First-principles data

Within r2SCAN meta-GGA, an extra Mg atom in borosilicate glass with four B to 15 Si (in the +2 charge state, mean over the most stable site of each cell) (remark: this method missed its lab check; the glass is a bond-switching model) is found to have a NN distance around Mg of 2.02 Å.